formula	system	method	remark	result
W (110), bare	(cyclopentadienyl)tris(dimethylamido)hafnium adsorbed on a full inhibitor layer of octylphosphonic acid (bound by OctPO3H2 → PC8H18O3* + ½ H2; 5.4 per nm²), 1.48 nm² supercell, gas pressure 10 Pa	transition-state theory on rev-vdW-DF2//r2SCAN+rVV10	not checked against measurements; with estimated vibrations	log10 of the equilibrium fractional coverage by the intact molecule, ignoring reactions (250 °C) -11.0
amorphous Si3N4 with 4.3×10¹⁴ cm⁻² NH2 and 4.3×10¹⁴ cm⁻² NH	WCl5 adsorbed on a full inhibitor layer of acetic acid (bound by AcOH + NH2* → C2H3O2* + NH3; 4.3 per nm²), less one molecule per cell,, 1.16 nm² supercell, gas pressure 10 Pa	transition-state theory on optB88-vdW//r2SCAN+rVV10	not checked against measurements; one patch of a glass that a learned potential made; the slab has a lower form; with estimated vibrations	log10 of the equilibrium fractional coverage by the intact molecule, ignoring reactions (400 °C) -4.1
Ru (0001), bare	RuO4 adsorbed on a full inhibitor layer of trimethylamine (bound by NMe3 → C3H8N* + ½ H2; 3.2 per nm²), less one molecule per cell,, 1.57 nm² supercell, gas pressure 10 Pa	transition-state theory on rev-vdW-DF2//r2SCAN+rVV10	not checked against measurements; with estimated vibrations	log10 of the equilibrium fractional coverage by the intact molecule, ignoring reactions (250 °C) 0.0
amorphous HfO2 with 6.7 OH/nm²	benzoic acid adsorbed, 1.19 nm² supercell, gas pressure 10 Pa	transition-state theory on rev-vdW-DF2//r2SCAN+rVV10	not checked against measurements; one patch of a glass that a learned potential made	log10 of the equilibrium fractional coverage by the intact molecule, ignoring reactions (250 °C) -0.8